Simulation summary

As₂Sb₂SeTe₂S₃, isolated sheet; PBEsol (remark: doubtful); electron affinity (EA) 5.20 eV
Ti₆BSi₂ [P6̄2m, hexagonal], V_Ti⁰ center (11-fold site), supercell of 27 atoms; PBE; mean radial displacement of the defect's first coordination shell (positive outward) -0.050 angstrom; largest displacement magnitude among host-lattice atoms 0.195 angstrom
In2SeS, P substituting for Se in a sheet, 1 in 9; HSE06@PBE (remark: doubtful); electron affinity (EA) 5.46 eV
cadmium tantalum vanadium oxide (CdTaVO₆) [Cm, monoclinic]; SevenNet-0 (machine-learned potential); average volume per atom 13.1 Å³ per atom
InGaSb2 [C2]; PET-MAD-S 1.6+D3(BJ) (machine-learned potential); heat of formation -0.20 eV per atom
lithium titanium oxide (LiTi₂O₄) [Imm2, orthorhombic], (010) facet, d_slab = 6.0 Å; PBEsol; surface energy γ 0.87 J/m^2
LiCuClBr(112̄0) slab [P3m1, trigonal], d_slab = 7.8 Å; PBEsol; valence band maximum below the vacuum level 5.32 eV
rock salt PbTe(001) slab, d_slab = 9.8 Å; r2SCAN+rVV10 (remark: doubtful: it includes the strain energy of another functional's geometry); surface energy γ 0.37 J/m^2
WVS2Se2 [P3m1]; r2SCAN+D3(BJ); unit-cell edge length a 3.239 angstrom; cell length c 12.54 angstrom
Ti₄CN₃(110) slab [P4/mmm, tetragonal], d_slab = 8.5 Å; PBEsol; computed band gap 0.00 eV
hafnium tantalum carbide (Hf₂Ta₃C₅) [C2/m, monoclinic], V_Ta⁰ center (site 2 of 2), supercell of 30 atoms; PBE; electronic density of states near the Fermi level (within about 0.4 eV) 0.231 states/eV per atom
hcp Y [P63/mmc], neutral Y interstitial, 36-atom cell, from the pure elements; SevenNet-0 (machine-learned potential); defect formation energy 2.96 eV